Calculated properties

1. HgAs2O6 (P-31m): PBEsol (remark: without LO-TO splitting) highest Γ-point phonon frequency 704 1/cm
2. In₅NAs₄ (R3m, no. 160): r2SCAN electronic density of states near the Fermi level (within about 0.2 eV) 0.070 states/eV per atom